Calculated properties

Compound; Symmetry; System; Functional; E_strain [meV atom⁻¹]; Axial stress under uniaxial loading (tensile positive) [GPa]
K2PdBr4 (potassium tetrabromopalladate(II)); P4/mmm; +2% axial strain in the [001] direction; WC; 0.635; 0.322